DFT-PBEsol gives the (100) surface of CrRh (Cmmm) (8.6 Å film) a surface energy σ of 3.10 J/m².
r²SCAN+D3(BJ)-ATM predicts that the (100) surface plane of tetragonal ordered Hf0.5Zr0.5SnS4 (I-4m2) (slab thickness = 8.3 Å) has a surface energy σ of 0.42 J/m².
DFT-PBEsol predicts that the (010) surface plane of monoclinic Cu2RbFrTe2 (Cm) (slab thickness = 4.3 Å) has a surface energy σ of 0.44 J/m².
hybrid DFT (HSE06) gives the (110) surface plane of monoclinic Zn2Cu4Y3 (C2/m) (slab thickness = 3.9 Å) (remark: doubtful: it includes the strain energy of another functional's geometry) a surface energy σ of 1.30 J/m².
DFT-PBEsol predicts that the (100) surface plane of orthorhombic ordered Hg0.2Zn0.8S0.6Se0.4 (Imm2) (slab thickness = 5.9 Å) has a surface energy σ of 0.45 J/m².
In the lab, the (001) surface of NaCl (Fm-3m) shows a surface energy of 0.3 J/m² ((001) face, extrapolated to 0 K, cleavage or contact angle). PET-OMAD-S (machine-learned potential) gives the (001) surface plane of rocksalt sodium chloride (slab thickness = 8.4 Å) a surface energy σ of 0.17 J/m².
hybrid DFT (HSE06) gives the (11-20) surface plane of trigonal ordered Hg0.25Zn0.75Se (P3m1) (slab thickness = 10.1 Å) a surface energy σ of 0.21 J/m².
DFT (LDA) predicts that the (11-20) surface of CsK2At3 (P-3m1) (10.4 Å film) (remark: doubtful: it includes the strain energy of another functional's geometry) has a surface energy σ of 0.20 J/m².
r²SCAN+rVV10 gives the (10-11) surface plane of rhombohedral V6Ta7 (R-3m) (slab thickness = 8.6 Å) a surface energy σ of 3.12 J/m².
DFT-PBEsol gives the (100) surface plane of tetragonal MnY2AsO8 (I-4m2) (slab thickness = 7.1 Å) a surface energy σ of 0.56 J/m².
DFT-PBEsol gives the (100) surface plane of monoclinic Pd8As2P (C2/m) (slab thickness = 13.5 Å) a surface energy σ of 1.28 J/m².
DFT (r2SCAN) predicts that the (110) surface plane of tetragonal Mo4Ta5 (I4/mmm) (slab thickness = 13.6 Å) has a surface energy σ of 2.79 J/m².